DFT results

With r²SCAN+rVV10, we obtain for the reaction N(surface) + 3/2 Br2(g) → 3 Br(surface) + 1/2 N2(g) on initially bare GaN(10-10), after replacing 1.0 N per nm² by 3 Br each (0.99 nm² cell) (remark: not checked against measurements) a ΔEr averaged over coverage from 0 to this value of -5.34 eV.

Calculations on the reaction F(g) → F(surface) on clean ZrN(100) surface after uptake of 1.2 F atoms/nm² (0.84 nm² cell) with r²SCAN+rVV10 (remark: not checked against measurements) yield a ΔEr averaged over coverage from 0 to this value of -6.13 eV.

With rev-vdW-DF2//r²SCAN+rVV10, we obtain for the reaction 1/2 F2(g) → F(surface) on clean Ag(100) surface after uptake of 0.8 F atoms/nm² (1.33 nm² cell) (remark: r2SCAN+rVV10 missed its lab check) a ΔEr averaged over coverage from 0 to this value of -2.66 eV.

Calculations on the reaction 1/2 O2(g) → O(surface) on clean Au(111) surface after uptake of 1.1 O atoms/nm² (0.87 nm² cell) with rev-vdW-DF2//r²SCAN+rVV10 (remark: r2SCAN+rVV10 missed its lab check) yield a ΔEr averaged over coverage from 0 to this value of -0.13 eV.

With r²SCAN+rVV10, we obtain for the reaction 1/2 Cl2(g) → Cl(surface) on rearranged form of bare β-Si3N4(0001), after adsorbing 4.0 Cl per nm² (1.50 nm² cell) (remark: not checked against measurements; a rebuilt layer, which a real surface needn't reach; its edge-sharing tetrahedra may be unusually reactive) a ΔEr averaged over coverage from 0 to this value of -2.52 eV and a mean reaction energy between 2.7 nm⁻² and this coverage of -2.86 eV.

Calculations on the reaction 1/2 Cl2(g) → Cl(surface) on germanium (111) surface, fully chlorine-terminated with one Cl per top Ge atom, after adsorbing 6.4 Cl per nm² (1.25 nm² cell) with RPBE//r²SCAN+rVV10 (remark: r2SCAN+rVV10 missed its lab check on metals; a rebuilt layer, which a real surface needn't reach) yield a ΔEr averaged over coverage from 0 to this value of -0.92 eV and a mean reaction energy between 4.8 nm⁻² and this coverage of -1.15 eV.

With r²SCAN+rVV10, we obtain for the reaction OH(surface) + 1/2 Br2(g) → Br(surface) + 1/2 O2(g) + 1/2 H2(g) on hydroxylated m-ZrO2(001) (7.5 bridging OH nm⁻²) after exchange of 5.6 OH nm⁻² for Br (1.07 nm² cell) (remark: not checked against measurements) a ΔEr averaged over coverage from 0 to this value of 1.98 eV.

Calculations on the reaction OH(surface) + HCl(g) → Cl(surface) + H2O(g) on tetragonal SrTiO3(001), SrO-ended, hydroxylated and restructured, bearing OH bridged between two Sr as well as lattice OH, with 0.8 OH nm⁻² replaced by Cl (1.21 nm² cell) with rev-vdW-DF2//r²SCAN+rVV10 (remark: not checked against measurements) yield a ΔEr averaged over coverage from 0 to this value of -1.02 eV.

With HSE06//r²SCAN+rVV10, we obtain for the reaction 1/2 O2(g) → O(surface) on 4H-SiC(11-20) with 29.8 O per nm² adsorbed onto the initially bare surface (1.07 nm² cell) (remark: r2SCAN+rVV10 missed its lab check on metals; a rebuilt layer, which a real surface needn't reach) a ΔEr averaged over coverage from 0 to this value of -3.37 eV and a mean reaction energy between 22.4 nm⁻² and this coverage of -3.05 eV.

With RPBE//r²SCAN+rVV10, we obtain for the reaction OH(surface) + 1/2 Br2(g) → Br(surface) + 1/2 O2(g) + 1/2 H2(g) on hydroxylated bixbyite Y2O3(111), with 3.1 bridging OH per nm², after replacing 0.5 OH per nm² by Br (1.94 nm² cell) (remark: not checked against measurements) a ΔEr averaged over coverage from 0 to this value of 0.87 eV.

With rev-vdW-DF2//r²SCAN+rVV10, we obtain for the reaction H(surface) + 1/2 Cl2(g) → Cl(surface) + 1/2 H2(g) on diamond(100)-(2×1), with one H on each dimer atom, after replacing 1.0 H per nm² by Cl (1.01 nm² cell) (remark: r2SCAN+rVV10 missed its lab check on metals) a ΔEr averaged over coverage from 0 to this value of -0.34 eV.

With RPBE//r²SCAN+rVV10, we obtain for the reaction F(g) → F(surface) on clean Rh(100) surface after uptake of 13.9 F atoms/nm² (1.15 nm² cell) (remark: r2SCAN+rVV10 missed its lab check) a ΔEr averaged over coverage from 0 to this value of -3.06 eV.